Simulation summary

With HSE06-D3//r²SCAN+rVV10, we obtain for BCl3 on a-SiO2 with 2.1 Me3SiO and 2.1 OH per nm² (coverage 0.69 per nm², reacted: split into BCH3Cl2 (with CH3 from the surface, unbound) and Cl (on Si), 1 B-Cl bond opened) (remark: not checked against measurements; one small patch, and a learned potential made the glass; the surface is metastable, as it has a lower form; other products may be lower) a reactive adsorption energy from the gas (negative if exothermic) of -0.99 eV.